ordered Ba0.25Sr0.5Ca0.25O [P4/mmm] by SevenNet-0 (machine-learned potential) (remark: doubtful: the cell and its end members may not have kept one structure) → E_mix (ref. Sr3CaO4 and Ba3CaO4, both Pm-3m) 40.10 meV/atom